WC predicts that a neutral Ga-on-P antisite (site 1 of 2) in Ga2PAs (R3m) (32-atom cell, from the pure elements) (remark: doubtful: it includes the strain energy of another functional's geometry) has an E_f of 2.14 eV. DFT (r2SCAN) predicts that the (100) surface of orthorhombic N₂TaV (Imm2) (8.5 Å slab) has a density of states within about 0.2 eV of the Fermi energy of 0.617 states/eV per atom.